First-principles data

the reaction Ru(cymene)(chd)* → Ru(cyclo[C(C(CH3)2)CHCHC(CH3)CHCH])(chd)* + H* on Ru(0001) precovered with 5.7 CO per nm², 1.59 nm² cell, chd: 1,3-cyclohexadiene, cymene: p-cymene
functional: optB88-vdW//rev-vdW-DF2
remark: the same calculation in rev-vdW-DF2 missed its lab check on clean surfaces' barriers
activation barrier from the adsorbed reactant: 0.68 eV
energy of the transition state less that on the clean surface, both relative to the gas: 0.04 eV